{"formula": "ZrTa5Mo6", "sg": "Immm", "case": "(001) surface, 13.6 Å film", "xc": "PET-OMat-S (machine-learned potential)", "surface formation energy [J/m²]": 2.6}
{"formula": "orthorhombic Au3Cu4", "sg": "Fmmm", "xc": "PBEsol", "DOS within ~0.4 eV of E_F [states/eV per atom]": 0.288}
{"formula": "Mg5LaAg4", "sg": "P4/mmm", "case": "(110) surface, 9.3 Å film", "xc": "r2SCAN+D3(BJ)+SOC", "remark": "doubtful: it includes the strain energy of another functional's geometry", "surface formation energy [J/m²]": 1.1}
{"formula": "orthorhombic CdTe(100) surface", "sg": "Pnma", "case": "14.1 Å film", "xc": "r2SCAN", "computed VBM–CBM gap [eV]": 1.0, "observed": "bulk CdTe (phase not stated): band gap = 1.44 eV (298 K, one of two phases listed, phase not identified)"}
{"formula": "rhombohedral CdSn3Se4(10-10) surface", "sg": "R-3m", "case": "3.6 Å film", "xc": "PET-OMat-S (machine-learned potential)", "surface formation energy [J/m²]": 0.3}
{"formula": "monoclinic Pd2GeO6", "sg": "C2/m", "case": "atomically thin sheet, 2 layers", "xc": "r2SCAN+D3(BJ)", "energy of cleavage [J/m²]": 0.4}
{"formula": "orthorhombic TiMo5IrAg", "sg": "Pmm2", "case": "neutral vacancy on the Mo sublattice (site 1 of 3), 32-atom cell", "xc": "HSE06", "DOS within ~0.4 eV of E_F [states/eV per atom]": 0.719}
{"formula": "tetragonal LaTa2Ir2", "sg": "I4/mmm", "case": "Au at the Ir position, 1 in 10", "xc": "HSE06", "DOS within ~0.4 eV of E_F [states/eV per atom]": 0.512}
{"formula": "YCuAs2", "sg": "C2/m", "case": "Si substituting for As (4-fold site), 1 in 16", "xc": "HSE06", "remark": "doubtful: the cells may differ in a second way, such as a distortion that only some of them made, so their differences needn't come from the stated change", "substitutional energy [eV]": 1.4}
{"formula": "ScBiS3", "sg": "P21/m", "case": "Sb substituting for S (next to 3 Bi), 1 in 24", "xc": "r2SCAN", "M_tot per cell [μ_B]": 1, "largest local spin magnetic moment μ_spin [μ_B]": 0.439}
{"formula": "Sn2GeSi2", "sg": "P1", "case": "Al substituting for Si (site 2 of 4), 1 in 12", "xc": "HSE06", "computed width of the largest electronic gap close to E_F [eV]": 0.593, "computed occupied-unoccupied gap [eV]": 0.000}
{"formula": "Sn2TeSe6", "case": "neutral Se-on-Sn antisite in a sheet, 27-atom cell", "xc": "PBEsol", "valence band maximum below the vacuum level [eV]": 5.6}